Calculated properties

[r2SCAN meta-GGA] trigonal Pd7Cu4Sn (space group No. 164): V/N = 14.3 Å^3/atom
[r2SCAN meta-GGA] cubic Sr6BiO8 (space group No. 225): EFG Vzz (Sr) = 5.80 ×10²¹ V/m², Sr quadrupolar asymmetry parameter ηQ = 0.66, Sr quadrupolar coupling magnitude = 42.8 MHz, highest NQR transition frequency for Sr = 6.87 MHz, EFG Vzz (Bi) = 0.00 ×10²¹ V/m²
[r2SCAN meta-GGA] hexagonal Sc2AlB6 (space group No. 191): bare Drude plasma energy = 4.52 eV, minimum unscreened plasma energy over polarizations = 3.73 eV, position of the lowest plasmon resonance = 20.72 eV, total solar absorptance of an opaque surface = 50 %, visible light transmission (VLT) through a 10 nm film = 47 %, spectral width of the hyperbolic regime = 0.00 eV
[r²SCAN+rVV10] tetragonal Tl2SnBr6 (space group No. 87): valence-band separation Ev1 − Ev2 = 0.23 eV
[r2SCAN meta-GGA] hilgardite-type Eu2B5O9Cl: enthalpy of formation = -2.83 eV per atom
[r2SCAN meta-GGA] tetragonal Y2TiRh4P3 (space group No. 115): incompressibility = 171 GPa
[r²SCAN+rVV10] monoclinic LaRhBi2 (space group No. 15): small-sphere absorption in water over the 400–700 nm range = 14 μm²/μm³, small-sphere absorption in water over the 700–1350 nm range = 5.5 μm²/μm³
[r²SCAN+U] orthorhombic K2SrNiF6 (space group No. 59): Bader partial charge averaged over K sites = 0.90 e, Bader partial charge averaged over Sr sites = 1.69 e, Bader partial charge averaged over Ni sites = 1.49 e, Bader partial charge averaged over F sites = -0.83 e
[r²SCAN shifted to the HSE06 gap] monoclinic Na2Sr3CeO6 (space group No. 12): n∞ = 1.84, high-frequency dielectric constant ε∞ = 3.40, n at 589 nm = 1.88, optical birefringence (λ → ∞) = 0.037, birefringence at 589 nm = 0.043, V-number = 29
[r2SCAN meta-GGA] orthorhombic Y2Rh2ZnAl (space group No. 72): lightness in the CIE L*a*b* color space = 79, a* (CIELAB colour) = 4, b* (CIELAB color) = 1, C* (CIELAB color) = 4
[r2SCAN meta-GGA] orthorhombic La2ScSn2 (space group No. 71): magnetization M = 0.00 Bohr magnetons per atom
[r²SCAN+U+rVV10] triclinic CsAg2MnCl6 (space group No. 2): intraband plasma frequency = 0.37 eV, root-mean-square Fermi velocity = 0.81 ×10⁵ m/s, bulk resistivity × electron mean free path = 342 ×10⁻¹⁶ Ω m², smallest principal plasma frequency = 0.07 eV, maximum plasma frequency = 0.62 eV, resistivity scaling figure of merit ρλ for the best axis = 133 ×10⁻¹⁶ Ω m²
[r2SCAN meta-GGA] hexagonal Mg5Ag (space group No. 189): bare Drude plasma energy = 6.00 eV, minimum unscreened plasma energy over polarizations = 5.72 eV, position of the lowest plasmon resonance = 10.83 eV, plasmonic FOM (−Re ε/Im ε) at 633 nm = 2.0, total solar absorptance of an opaque surface = 17 %, visible light transmission (VLT) through a 10 nm film = 18 %
[r2SCAN meta-GGA] monoclinic YSc2Se4 (space group No. 10): Y 4d orbital occupancy per atom = 2.0, Sc 3d orbital occupancy per atom = 1.7, Se 4p orbital occupancy per atom = 4.7, DOS-weighted average of E − EF over occupied Se 4p states = -4.11 eV
[r2SCAN meta-GGA] V6MnAl (space group Pm-3): Js = 0.011 T, spin polarization at the Fermi level = -5 %
[r²SCAN+rVV10] monoclinic La4Bi2AsN2 (space group No. 12): minimum La–N interatomic distance = 2.25 angstrom, first-neighbor distance r(Bi–Bi) = 2.96 angstrom, minimum La–As interatomic distance = 2.99 angstrom
[r²SCAN+SOC] C6H5BrN2O (space group P21/c): valence-band spin splitting = 0.00 meV, valence-band spin-splitting coefficient α = 0.00 eV Å, spin splitting ΔCB = 0.00 meV, spin-splitting coefficient αCB = 0.00 eV Å
[r2SCAN meta-GGA] orthorhombic ordered Ba0.4Ca0.6 (space group No. 64): V/N = 53.8 Å^3/atom
[r2SCAN meta-GGA] monoclinic ordered MoAs1.5P0.5 (space group No. 8): mean Mo Bader volume = 13.9 Å^3, mean As Bader volume = 17.8 Å^3, mean P Bader volume = 16.8 Å^3
[r2SCAN meta-GGA] tetragonal Y2ScAu2 (space group No. 127): ρλ figure of merit along the worst transport axis = 25.5 ×10⁻¹⁶ Ω m², charge-current spin polarization Pj = -3 %
[r2SCAN meta-GGA] orthorhombic Sr3Ca4Sn4 (space group No. 71): Bader partial charge averaged over Sr sites = 1.34 e, Bader partial charge averaged over Ca sites = 1.30 e, Bader partial charge averaged over Sn sites = -2.30 e
[r2SCAN meta-GGA] tetragonal Y4HfAs5 (space group No. 87): Bader partial charge averaged over Y sites = 1.79 e, Bader partial charge averaged over Hf sites = 1.87 e, Bader partial charge averaged over As sites = -1.80 e
[r2SCAN meta-GGA] monoclinic Hf2GaGe (space group No. 11): Hf 5d orbital occupancy per atom = 3.1, DOS-weighted average of E − EF over occupied Hf 5d states = -2.29 eV, Ga 4s orbital occupancy per atom = 1.0, DOS-weighted average of E − EF over occupied Ga 4s states = -7.18 eV, Ga 4p orbital occupancy per atom = 2.4, DOS-weighted average of E − EF over occupied Ga 4p states = -3.26 eV
[r²SCAN+rVV10] triclinic C12H14Cl4N2O2U (space group No. 2): U 5f orbital occupancy per atom = 2.7, VBM-referenced center of mass of the occupied U 5f partial DOS = -1.53 eV, C 2p orbital occupancy per atom = 2.9, VBM-referenced center of mass of the occupied C 2p partial DOS = -4.54 eV, O 2p orbital occupancy per atom = 4.4, VBM-referenced center of mass of the occupied O 2p partial DOS = -2.43 eV
[r2SCAN meta-GGA] Ag3Te (space group Pm-3m): lightness in the CIE L*a*b* color space = 80, a* (CIELAB colour) = -7, b* (CIELAB color) = -4, C* (CIELAB color) = 8
[r²SCAN+U] rhombohedral NiGeO3 (space group No. 148): second-order elastic constant C15 = 18.2 GPa
[r2SCAN meta-GGA] monoclinic Mg3Pd2Au2 (space group No. 12): incompressibility = 106 GPa
[r²SCAN+rVV10] C12H16Br2N2Na2O7S2 (space group C2): mean Br Bader volume = 33.2 Å^3
[r2SCAN meta-GGA] tetragonal Np4PuS10 (space group No. 87): VB effective density of states at 300 K = 1.7e+19 cm⁻³, ΔE to next VB (same spin) = 0.35 eV, ΔE to VB top of opposite spin = 0.45 eV
[r²SCAN+rVV10] triclinic Tb6IrI10 (space group No. 2): second-order elastic constant C24 = -0.6 GPa, second-order elastic constant C25 = -1.8 GPa, second-order elastic constant C26 = -5.8 GPa, second-order elastic constant C34 = -5.8 GPa, second-order elastic constant C35 = -3.8 GPa, second-order elastic constant C36 = 0.7 GPa
[r2SCAN meta-GGA] cubic Cr3Al (space group No. 225): enthalpy of formation = -0.11 eV per atom
[r2SCAN meta-GGA] orthorhombic Ba2GaSi (space group No. 38): second-order elastic constant C11 = 66.6 GPa, second-order elastic constant C12 = 14.0 GPa, second-order elastic constant C13 = 14.1 GPa, second-order elastic constant C22 = 62.2 GPa, second-order elastic constant C23 = 21.6 GPa, second-order elastic constant C33 = 36.1 GPa